Task: estimate the revTPSS result for Cr$_{2}$GaC MAX phase (-3% isotropic strain within the (0001) plane).
Answer: density of states N(E) averaged over approximately E$_{F}$ ± 0.2 eV 0.711 states/eV per atom, energy difference ΔE with respect to the unstrained lattice 23.31 meV per atom and mean in-plane stress (negative in compression) -12.05 GPa

Task: estimate the HSE12+SOC result for Fr$_{3}$RbCu$_{4}$ [Pmmm].
Answer: computed band-gap energy 0.00 eV